Crystal, Symmetry, System, Functional, Remark, Result
Al3As2Sb, Pm, "neutral point defect H_i, 48-atom cell, from the pure elements", DFT-PBEsol, -, energy of formation 1.25 eV
CrSi, P4/nmm, -, hybrid DFT (HSE06), -, average DOS within approximately ±0.4 eV of the Fermi level 0.279 states/eV per atom
Pd3AuSb8, R-3, -, r2SCAN+rVV10+SOC, -, average DOS within approximately ±0.4 eV of the Fermi level 0.329 states/eV per atom
ordered BaS0.25Se0.75, R-3m, "neutral point defect Se_S, 32-atom cell, from the pure elements", AM05, doubtful: it includes the strain energy of another functional's geometry, energy of formation -0.02 eV
Y2CI2, P-3m1, "sheet, 3 layers", r2SCAN+rVV10, -, average electron effective mass 0.35 mₑ
ZrTi3N, Pm-3m, "neutral Zr-on-Ti antisite, 40-atom cell, from the pure elements", hybrid DFT (HSE06), doubtful: it includes the strain energy of another functional's geometry, energy of formation 0.15 eV
MoSi2-type Cr2Al, -, "point defect Y_Cr, 1 in 18", DFT-PBEsol, -, average DOS within approximately ±0.4 eV of the Fermi level 0.810 states/eV per atom
CuInAl, Ima2, -, DFT-PBEsol, -, average DOS within approximately ±0.4 eV of the Fermi level 0.343 states/eV per atom
V8Ir, I4/mmm, -, r2SCAN+SOC, doubtful: it includes the strain energy of another functional's geometry, ΔEf -0.26 eV per atom
Ti5WRu4, P4/mmm, "neutral Ti-on-W antisite, 40-atom cell, from the pure elements", hybrid DFT (HSE06), doubtful: it includes the strain energy of another functional's geometry, energy of formation -0.17 eV
Hf2Ga2Al, Fdd2, "(100) surface, 9.3 Å film", PET-OMAD-S (machine-learned potential), -, γ_surf 1.70 J/m^2
LaNi3Si2, P63/mmc, "(10-10) surface, 10.2 Å film", DFT-PBEsol, -, γ_surf 2.06 J/m^2
CoCN2, P63/mmc, "neutral point defect V_Co, 32-atom cell", r2SCAN+rVV10, -, average DOS within approximately ±0.4 eV of the Fermi level 0.285 states/eV per atom
MgScTiS4, Imma, "neutral Mg vacancy, 28-atom cell", DFT (LDA), -, average DOS within approximately ±0.4 eV of the Fermi level 0.367 states/eV per atom; spin polarisation in the vicinity of the Fermi level 34.41 %; total magnetization of the cell 1.751 μ_B; largest local magnetic moment (spin contribution) 0.470 μ_B
La2ZnIrO6, P21/c, "(010) surface, 11.5 Å film", DFT (r2SCAN), doubtful: two programs disagree under PBEsol, magnetization M 0.10 μB per atom
Sc6RuTe2, P31m, "point defect I_Te, 1 in 6", rVV10, -, average DOS within approximately ±0.4 eV of the Fermi level 0.966 states/eV per atom